Within r²SCAN, Cu(Mg) Σ11 (332)/[1-10] symmetric tilt grain boundary, fcc Cu host with Mg at the boundary (substituting on the most compressed Cu site, one solute atom per 1.20 nm²) (remark: this method missed its lab check) is found to have a segregation energy from substitutional solution in bulk copper (negative when the solute is bound) of 0.00 eV.